Simulation summary

We ran optB88-vdW on Sr10Bi4O3 [I4/mmm] and found that its DOS within ~0.4 eV of EF is 0.454 states/eV per atom. When neutral V_Sb (next to 3 Ga and 1 In) in In2Ga3PSb4 [Cm] (relative to the pure elements, supercell of 30 atoms) is calculated with vdW-DF-cx (remark: doubtful: it includes the strain energy of another functional's geometry), the formation enthalpy is 1.85 eV. We ran PET-MAD-S 1.6 (machine-learned potential) on Ga_Hg in Ag2HgGeS3Se [Cm] (1 of 4 replaced) and found that its substitutional energy is -0.67 eV. We ran DFT-PBEsol on a (100) slab of Ga5N2P3 [Imm2] (film thickness 7.1 Å) and found that its ionization potential (IP) is 5.48 eV. When neutral V_Zr (site 1 of 3) in Zr3Ta2Ti3Si8 [Pm] (supercell size: 32 atoms) is calculated with r2SCAN+SOC, the DOS within ~0.4 eV of EF is 0.410 states/eV per atom. We ran DFT-PBEsol on a Na-on-Co substitution in CoSn2 [I4/mcm] (1 in 8) and found that its DOS within ~0.4 eV of EF is 0.575 states/eV per atom. When TiNb2Ge2 [P4/mbm] is calculated with DFT-PBEsol, the DOS within ~0.4 eV of EF is 0.419 states/eV per atom. We ran DFT-HSE06 on a (110) slab of Hf5Se4 [I4/m] (film thickness 21.9 Å) and found that its E_vac − EF is 3.41 eV. When a (110) slab of Sr4Ca3 [I4/mmm] (film thickness 9.7 Å) is calculated with DFT-HSE06, the theoretical band gap Eg is 0.00 eV. When a (110) slab of V2MoCr [Fm-3m] (film thickness 10.5 Å) is calculated with DFT-HSE06, the DOS within ~0.2 eV of EF is 0.772 states/eV per atom. We ran PET-MAD-S 1.6 (machine-learned potential) on HfPtAl [P-62m] and found that its cell volume per atom is 17.4 A^3/atom. When Ca2In2Bi3 [C2/m] is calculated with DFT-PBEsol, the min. optical phonon freq. at Γ (imag. as negative) is 38.71 cm-1. When HfTa2N [P4/nmm] is calculated with PET-OMAD-S (machine-learned potential), the C44 is 78.54 GPa, the νH is 0.340, the longitudinal wave speed cL in a polycrystal is 4.374 km/s, the polycrystalline transverse sound velocity is 2.152 km/s and the Debye temperature derived from elastic moduli is 293.3 K. When La4RuIr [Cmmm] is calculated with PBEsol+DMFT, the maximum PM-phase persistent d-shell moment is 0.030 Bohr magnetons, the max. d-shell μ_inst is 1.446 Bohr magnetons and the quasiparticle mass enhancement is 1.010. We ran PET-MAD-S 1.6 (machine-learned potential) on Ca4Po3Te [Pm-3m] and found that its incompressibility is 39 GPa. When the (11-20) surface of SnGe3Se3Te [R3m] (6.1 Å film) is calculated with DFT-PBEsol, the theoretical band gap Eg is 0.44 eV. We ran DFT-r2SCAN on BaPbIn4O8 [P2/m] and found that its D_calc is 6.646 g/cc, its mean NN distance is 2.126 Å, its lattice constant a is 6.565 Å, its lattice parameter b is 3.797 Å, its lattice parameter c is 9.586 Å and its interaxial angle β in the conventional cell is 103.0 degrees. When a (11-20) slab of ZnWN2 [P6_3/mmc] (film thickness 5.8 Å) is calculated with DFT (LDA), the CBM depth below vacuum is 4.20 eV. When a neutral N-on-P antisite in Ga2Al2N3P [R3m] (32-atom cell) is calculated with DFT-r2SCAN, the DOS within ~0.4 eV of EF is 0.034 states/eV per atom. We ran DFT (LDA) on As_Co in C15 NbCo2 (1 of 16 replaced) and found that its DOS within ~0.4 eV of EF is 1.446 states/eV per atom. We ran DFT-r2SCAN on a (10-11) slab of Pt3Ag2 [P-3m1] (film thickness 9.4 Å) and found that its E_vac − EF is 4.90 eV. We ran DFT-HSE06 on L21 YCu2In (remark: doubtful: it includes the strain energy of another functional's geometry) and found that its formation energy from the elements is -0.42 eV atom⁻¹. When neutral V_Co (site 2 of 8) in TaNbW2Co12 [Pmm2] (supercell size: 32 atoms) is calculated with DFT-PBEsol, the DOS within ~0.4 eV of EF is 0.956 states/eV per atom, the near-EF spin polarization is -5.20 %, the net spin magnetization integrated over the cell is 2.719 Bohr magnetons and the largest local spin magnetic moment μ_spin is 0.351 Bohr magnetons. We ran DFT-r2SCAN on the (110) surface of Zr3ZnIn2 [P4/mmm] (6.5 Å film) and found that its E_vac − EF is 3.80 eV.